[r2SCAN+rVV10] BaSbSe2F (P-1): magnetic moment = 0.00 μB per atom
[DFT (r2SCAN)] SrCu3O4 (Cmmm): magnetic moment = 0.00 μB per atom
[r2SCAN+rVV10] Cd11Zn4PtTe16 (I-42m): magnetic moment = 0.00 μB per atom
[DFT (r2SCAN)] Tb6C3Se2 (C2/m) (remark: 4f moments left out; the magnetic order is undecided): magnetic moment = 0.10 μB per atom
[r2SCAN+rVV10] Mg8HgZn3Te12 (P1): magnetic moment = 0.00 μB per atom
[r2SCAN+rVV10] BiTaO4 (Pbcn): magnetic moment = 0.00 μB per atom
[r2SCAN0] Ba15CaHf16O48 (Cm): magnetic moment = 0.00 μB per atom
[r2SCAN+rVV10] Tb6HgSe4 (C2/m) (remark: 4f moments left out): magnetic moment = 0.00 μB per atom